First-principles data

| formula | space group | case | theory | remark | result |
|---|---|---|---|---|---|
| SiH2Cl2 on Ni/Si-terminated NiSi(111) with 1.7 preadsorbed CH2CHCH2 per nm² | - | 1.16 nm² surface supercell | optB88-vdW//rev-vdW-DF2 | the same calculation in rev-vdW-DF2 missed its lab check on clean surfaces | adsorption energy (negative if bound) -0.53 eV; change in adsorption energy from the clean surface (positive if weaker) -0.04 eV |
| hexagonal GeO2 | - | Al_Ge–Al_Ge pair, charge -1, spin 1/2, about C1 symmetry, nucleus: Ge with 4 O at 1.71 to 1.76 Å, 3.97 Å from the atom with the most spin | r2SCAN on HSE06 geometries | the isotropic part lacks core polarization | isotropic ⁷³Ge hyperfine coupling a 2.49 MHz; axial ⁷³Ge hyperfine coupling b (A∥ = a + 2b) -0.08 MHz |
| atomic O adsorbed on Rh(111) precovered with 3.0 CHC per nm² | - | 1.01 nm² cell | optB88-vdW//rev-vdW-DF2 | the same calculation in rev-vdW-DF2 missed its lab check on clean surfaces | formation energy (against H2O(g) and H2(g)) 0.31 eV; change in adsorption energy from the clean surface (positive if weaker) 0.15 eV |
| zinc-blende GaAs | F-43m | C on As's site next to Si on Ga's site, in its lowest form at each charge | HSE06 | - | relaxation volume (charge 0) -33.8 Å³; slope of the formation energy with tensile biaxial strain in the (001) plane (charge 0) 175 meV/%; slope of the formation energy with tensile strain under uniaxial stress along [110] (charge 0, minimum over orientations) 80 meV/%; slope of the formation energy with tensile strain under uniaxial stress along [110] (charge 0, maximum over orientations) 91 meV/% |
| α-Al2O3 | R-3c | N on O's site next to interstitial Cu, charge +1, spin 1/2, about C1 symmetry, nucleus: Al with 5 O at 1.83 to 2.12 Å and 1 N at 1.88 Å, 2.8 Å from the atom with the most spin | r2SCAN on HSE06 geometries | the isotropic part lacks core polarization | isotropic ²⁷Al hyperfine coupling a -8.72 MHz; axial ²⁷Al hyperfine coupling b (A∥ = a + 2b) 0.47 MHz |
| bilayer of H-WSTe (S-W-Te from the bottom) on H-WSTe (Te-W-S from the bottom) sliding from AbA BcB to AbA CaC stacking | - | stacking sequence read from the bottom up, capital letters denote anions | LDA | not checked against measurements; the LDA lacks long-range dispersion | interlayer binding energy 13.58 meV/Å² |
| Nb/1H-WSe2 free-standing monolayer with two adjacent top-face Se monovacancies (one Nb atom) | - | - | rev-vdW-DF2 on r2SCAN+rVV10 geometries | not checked against measurements; the top is a crossing of two electronic states; from below, a trap on the path costs more to leave; leaving the opening costs more; this method shows no barrier at that structure | barrier to pass through the sheet from where it lands (from below) -0.11 eV |
| zircon-type ZrSiO4 | - | F_O–P_Si pair, charge state +1, total spin 1/2, point group approx. Cs | r2SCAN on HSE06 geometries | this charge is never the stable one | net spin on all the F atoms 0.00 electrons; net spin on all the O atoms 0.45 electrons; net spin on all the P atoms 0.49 electrons; net spin on all the Si atoms 0.02 electrons; net spin on all the Zr atoms 0.03 electrons |